{"compound": "ordered ZnS₀.₅Se₀.₅", "space_group": "P3m1", "system": "+0.75% biaxial strain parallel to (0001)", "method": "PET-MAD-S 1.6 (machine-learned potential)", "volume [Å³ per atom]": 21.4}